DFT results

r²SCAN run on Si(100)-(2×1), with one Cl on each dimer atom, after 3.4 exchanges per nm² of Cl for F, one impact of a neutral 25 eV Ar atom, incident along the normal, aimed at a point 0.1 Å from the highest Si atom, on a line that passes 0.58 Å from F 1.5 Å above the top and 0.10 Å from Si at the top, slab at 0 K, at the moment of the greatest force on the projectile (remark: not checked against measurements; one trajectory, not a mean) finished: E_pot relative to the resting slab plus the isolated projectile = 8.72 eV
RPBE on r²SCAN geometries run on β-Si3N4(0001) with 6.0 NH2 and 6.0 NH per nm², after 4.0 exchanges per nm² of NH2 for F, one impact of a neutral 50 eV Ar atom, incident along the normal, aimed at a point 0.1 Å from the highest Si atom, on a line that passes 0.54 Å from H 0.8 Å above the top and 0.95 Å from N at the top, slab at 0 K, at the moment of the greatest force on the projectile (remark: not checked against measurements; one trajectory, not a mean) finished: E_pot relative to the resting slab plus the isolated projectile = 23.49 eV
PBEsol on r²SCAN geometries run on clean monoclinic HfO₂(1̄11) surface, one impact of a neutral 25 eV O atom, incident along the normal, on a line that passes 0.80 Å from O 1.2 Å below the top and 1.59 Å from Hf 1.2 Å below the top, slab at 0 K, at the moment of the greatest force on the projectile (remark: not checked against measurements; one trajectory, not a mean) finished: E_pot relative to the resting slab plus the isolated projectile = 6.51 eV